Computed values

PBEsol+DMFT at 600 K with a fixed double counting predicts that tetragonal LiTiO2 (I4_1/amd, No. 141) has a DMFT magnetic-ion character of the band-edge states (lesser of the two edge values, 0 if there is no gap or a broad band defines it) of 0.00 %.